With MACE-MPA-0 (machine-learned potential), we obtain for the neutral V(In) defect (site 5 of 5) in scandium indium nitride (ScIn5N6) (P3m1, No. 156) (36-atom cell, μ_i = μ_i(pure element)) a formation energy of 4.30 eV.

Calculations on the neutral Ta(W) defect in tantalum niobium tungsten carbide (Ta2NbWC3) (R3m, No. 160) (cell size N_atoms = 28) with r²SCAN+SOC yield a density of states within about 0.4 eV of the Fermi level of 0.336 states/eV per atom.

With TASK, we obtain for the neutral P(Sn) defect in barium palladium tin phosphide (BaPd4SnP2) (P4/mmm, No. 123) (cell size N_atoms = 32) a density of states within about 0.4 eV of the Fermi level of 0.511 states/eV per atom.

Calculations on the neutral V(F) defect in strontium copper fluoride (SrCuF4) (I4/mcm, No. 140) (cell size N_atoms = 24) with hybrid DFT (HSE06) yield a calculated gap between filled and empty levels of 1.733 eV, a net spin moment of the cell of 3 μB and a largest spin moment on one atom of 0.826 μB.

With r²SCANh, we obtain for the neutral V(Ga) defect (site 3 of 4) in indium gallium phosphide (InGa2P3) (P3m1, No. 156) (cell size N_atoms = 36) (remark: doubtful) a calculated widest gap near the Fermi level of 0.644 eV, a net spin moment of the cell of 0.500 μB and a largest spin moment on one atom of 0.064 μB.

Calculations on the Hf(Zr) defect in zirconium rhodium platinum silicide (Zr2RhPt3Si4) (P-4m2, No. 115) (sublattice concentration 1/8) with r²SCAN+SOC (remark: doubtful: it includes the strain energy of another functional's geometry) yield a substitution energy of 0.43 eV.

With DFT-LDA, we obtain for Hf3TiS8 (R-3m) a hole mass (harmonic mean over directions) of 0.298 m_e.

With MACE-MPA-0 (machine-learned potential), we obtain for intermetallic Cu6InSn (P-6m2, No. 187) a volume of 14.4 Å³ per atom.

With r²SCAN+rVV10, we obtain for the Bi(Sn) defect (site 2 of 3) in tin telluride (Sn5Te7) (P-3m1, No. 164) (sublattice concentration 1/15) a lattice constant a of 4.283 Å, a lattice constant c of 24.15 Å, a mean distance from the doped site to its 6 nearest neighbours of 3.147 Å and a change in volume per atom of 0.784 %.

With hybrid DFT (HSE06), we obtain for an ordered Mg0.5Cd0.5Se0.5Te0.5(010) slab (Cc, No. 9) (17.6 Å thick film) a mean distance to the nearest neighbour of 2.638 Å, a distance between the film's outermost nuclei of 16.08 Å and a shortest distance between two atoms of 2.513 Å.

Calculations on the As(Te) defect in ordered Cd0.25Hg0.75Se0.75Te0.25 (R3m, No. 160) (sublattice concentration 1/4) with r²SCAN+rVV10 (remark: doubtful) yield a net spin moment of the cell of 0.453 μB and a largest spin moment on one atom of 0.061 μB.

Calculations on the (101) surface of Cu2ZrF8 (I422) (4.7 Å film) with r²SCAN+D3(BJ)-ATM yield a largest spin moment on one atom of 0.775 μB.

With AM05, we obtain for the neutral Sb(As) defect in ordered InAs0.25Sb0.75 (I-42m, No. 121) (32-atom cell, μ_i = μ_i(pure element)) (remark: doubtful: it includes the strain energy of another functional's geometry) a formation energy of 0.22 eV.

Calculations on Mo substituting for Ta in TaCr2 (Fd-3m) (12.5% Mo) with DFT-LDA yield a density of states within about 0.4 eV of the Fermi level of 1.149 states/eV per atom.

Calculations on the neutral Cu(Pt) defect (11-fold site) in platinum copper phosphide (Pt5CuP) (P4/mmm, No. 123) (cell size N_atoms = 28) with DFT (PBEsol) yield a density of states within about 0.4 eV of the Fermi level of 0.719 states/eV per atom.

Calculations on hafnium zirconium niobium nitride (HfZr3NbN5) (R3m, No. 160) with BEEF-vdW yield a density of states within about 0.4 eV of the Fermi level of 0.345 states/eV per atom.